Simulation summary

| crystal | symmetry | case | method | result |
|---|---|---|---|---|
| beta1-potassium hexafluorouranate(IV) | - | - | r²SCAN | C<sub>44</sub> 18.80 GPa; largest local magnetic moment (spin contribution) 1.699 Bohr magnetons; Poisson's ratio (Hill) 0.304; v<sub>L</sub> (polycrystal) 4.024 km s⁻¹; transverse acoustic velocity v<sub>T</sub> in polycrystalline form 2.137 km s⁻¹; θ<sub>D</sub> from elastic constants 286.4 K |
| Al<sub>7</sub>N<sub>2</sub>P<sub>2</sub>As<sub>3</sub> | Cm | lattice fixed to that of Ga<sub>7</sub>N<sub>2</sub>P<sub>2</sub>As<sub>3</sub> | HSE | average nearest-neighbor distance 2.196 Å; average distance from the Al site to its first coordination shell 2.247 Å |